{"compound": "pristine monoclinic HfO2(-111)", "system": "C atom (bonded to 3 H and Si; one of 3 alike) of intact adsorbed SiMe3Cl, areal coverage of 0.76 per square nanometer", "method": "r2SCAN ΔSCF on r2SCAN+rVV10 geometries", "remark": "its lab check passed, but had no case like this; at best metastable, as a reacted form is lower", "BE(C 1s) relative to E_vac of the surface prior to adsorption (single-line experimental calibration) [eV]": 290.23}
{"compound": "HfN (hafnium(III) nitride)", "space_group": "Fm-3m, cubic", "system": "neutral V_N center, with pure nitrogen as the reservoir for the removed atom", "method": "RPBE on rescaled r2SCAN geometries", "remark": "not checked against measurements", "defect formation energy [eV]": 2.50}
{"compound": "the aqueous cleavage of the Ge-Sn bond of Ge(OH)3-SnH3 (a cluster model of GeSn) by F⁻", "system": "3 further explicit waters, etchant at 1 mol/L, associative path", "method": "ωB97M-V/SMD//B3LYP-D4", "remark": "this method missed its lab check", "electronic energy of the third intermediate relative to the separated reactants (with the bond broken and a new group on the center) [kJ/mol]": 8.2, "Eel(TS4, H transfer) − Eel(separated reactants) [kJ mol⁻¹]": 41.4, "electronic energy of the product complex relative to the isolated reactants [kJ mol⁻¹]": -37.5}
{"compound": "vacant O site with NH introduced, near the interface of amorphous HfO2 on amorphous In2O3", "system": "6.5 Å from interface 1 on the amorphous In2O3 side", "method": "DFT-r2SCAN", "remark": "one site in one model; a metastable level in HSE06; the glass itself may hold the carrier; the passivant doesn't stay bonded at the defect; the same calculation in HSE06 missed its lab check", "defect level (+2/+1) above EV of a-In2O3 [eV]": 0.53, "defect level (+1/0) above EV of a-In2O3 [eV]": 0.63}